Calculated properties

When Cd$_5$OTe$_4$ (I-4m2) is calculated with r2SCANh, the calculated E$_g$^dir is 1.344 eV.
We ran r2SCANh on C$_6$N$_6$O$_3$ (P2$_1$) and found that its calculated E$_g$^dir is 3.751 eV.
We ran HSE06+D3 on C2H8FN4O4P (Cc) (-2.4% uniaxial strain along [001]) and found that its calculated E$_g$^dir is 6.694 eV, its energy relative to the unstrained structure is 0.526 meV atom⁻¹ and its uniaxial stress σ (positive in tension) is -0.424 GPa.
When Pb$_6$Cd$_4$Se$_4$TeS$_5$ (Pm) is calculated with HSE, the calculated E$_g$^dir is 0.967 eV.
We ran evGW0@r2SCAN on Si5Ge4Sn (Imm2) and found that its calculated E$_g$^dir is 0.596 eV.
When Ca$_4$N$_2$ClI (R-3m) is calculated with HSE, the calculated E$_g$^dir is 3.524 eV.
We ran TPSS on CsGaTe$_2$ (Ama2) and found that its calculated E$_g$^dir is 1.720 eV.
We ran ωB97X on CaSc2O4 (Pnma) (at 20 GPa) and found that its calculated E$_g$^dir is 10.46 eV.
We ran rVV10 on C$_2$HI$_5$ (Pnma) (under 1.5 GPa pressure) and found that its calculated E$_g$^dir is 0.914 eV.
When YAuSTe (R-3m) is calculated with r2SCAN+D3(BJ) (remark: doubtful: the gap is so narrow that the bands may be crossed or inverted), the calculated E$_g$^dir is 0.125 eV.
We ran DD-RSH-CAM on MgGeP$_2$ (I-42d) and found that its calculated E$_g$^dir is 2.112 eV. In experiments on MgGeP2 (sphalerite, F-43m), the band gap is 2.0 eV.
We ran SCAN0 on CsMg$_2$Cd$_2$As$_3$ (Pmmm) and found that its calculated E$_g$^dir is 2.066 eV.
We ran r2SCAN+D3(BJ) on C$_6$H$_6$S$_6$ (P2$_1$/c) (under 4.5 GPa pressure) and found that its calculated E$_g$^dir is 2.373 eV.
When LiNCO (Pm) is calculated with rev-vdW-DF2, the calculated E$_g$^dir is 4.290 eV.
When InGaAlSb$_3$ (Cm) (uniaxially strained by -1.5% along [001]) is calculated with evGW0@r2SCAN (remark: doubtful: the k-mesh, or the interpolation on it, may be too coarse), the calculated E$_g$^dir is 1.200 eV.
We ran GW (G0W0 from PBEsol) on C$_8$H$_2$Cl$_4$O$_4$ (C2/m) (under 3 GPa pressure) and found that its calculated E$_g$^dir is 5.359 eV.